Calculated properties

crystal & space group & functional & D(E$_F$) [per eV per atom] \\
\hline
YNi$_5$Ge$_3$ & Pnma, #62 & r²SCAN & 0.45 \\
RhCuZn$_3$ & Cmcm, #63 & r²SCAN & 0.25 \\